Simulation summary

When Eu4MgZn3Ge4 (Imm2) is calculated with DFT-PBEsol, the net magnetic moment is 2.32 μB/atom.

We ran DFT-PBEsol on scheelite-type samarium orthoarsenate (+1.6% biaxial strain in the (001) plane) and found that its net magnetic moment is 0.83 μB/atom.

When Co2In (P6_3/mmc) is calculated with DFT-r2SCAN, the net magnetic moment is 1.10 μB/atom.

We ran PBE0 on MnTiCl6 (R-3) and found that its net magnetic moment is 0.62 μB/atom.

We ran DFT (LDA) on Fe3CoPt2 (P2/m) and found that its net magnetic moment is 1.77 μB/atom.

We ran DFT-PBEsol on Ti2FeAuCo2Al2 (P-4m2) and found that its net magnetic moment is 0.00 μB/atom.

We ran DFT-PBEsol on Fe2BC (P-6m2) and found that its net magnetic moment is 0.05 μB/atom.

When MnRuBr6 (C2/m) (on the lattice of CuRuBr6) is calculated with r²SCAN+rVV10, the net magnetic moment is 0.83 μB/atom.

When FeCu2Ga (P4/mmm) is calculated with MS-PBEl, the net magnetic moment is 0.43 μB/atom.

When murdochite-type Mg6MnO8 (-0.5% uniaxial strain along [001]) is calculated with DFT-HSE06, the net magnetic moment is 0.20 μB/atom.

When Gd3HfO (P-4m2) is calculated with DFT-HSE06, the net magnetic moment is 0.00 μB/atom.

We ran MN15-L on CrFe5Al4 (P4/mmm) (remark: doubtful) and found that its net magnetic moment is 0.77 μB/atom.

When Ba2UCrO6 (P4/mmm) (P4/mmm order with 33% unlike pairs) is calculated with M06-SX, the net magnetic moment is 0.40 μB/atom.

When Rb2MoOCl5 (I4mm) (-1% biaxial strain in the (110) plane) is calculated with OFR2, the net magnetic moment is 0.11 μB/atom.

We ran DFT (LDA) on FeNi2Ga (P4/mmm) and found that its net magnetic moment is 0.74 μB/atom. Measurements on FeNi2Ga (orthorhombic martensite) find a saturation moment per atom of 0.792 μB (5 K).

When NbCo3Zn2 (P4/mmm) is calculated with PBEsol+SOC, the net magnetic moment is 0.03 μB/atom.

We ran DFT-PBEsol on BaSrMnVO6 (F-43m) and found that its net magnetic moment is 0.21 μB/atom.

When Nb3VAs4Te4 (C2) (at 8 GPa) is calculated with DFT-PBEsol, the net magnetic moment is 0.00 μB/atom.

When Cs2Li2RhO4 (Immm) (+3% biaxial strain in the (001) plane, other dimensions held) is calculated with DFT-r2SCAN, the net magnetic moment is 0.11 μB/atom.

When PtFe15 (Pm-3m) is calculated with DFT-r2SCAN, the net magnetic moment is 2.47 μB/atom.

We ran DFT-r2SCAN on IrCo2Cu2Al (Imm2) (at 12 GPa) and found that its net magnetic moment is 0.62 μB/atom.

When nickel monoxide (NiO) (I4/mmm) (spins parallel) is calculated with DFT-HSE06, the net magnetic moment is 0.99 μB/atom.

When SrCrO2 (P4/mmm) (+1% biaxial strain in the (100) plane) is calculated with vdW-DF2, the net magnetic moment is 0.00 μB/atom.

When La6IrO12 (R-3) is calculated with WC, the net magnetic moment is 0.16 μB/atom.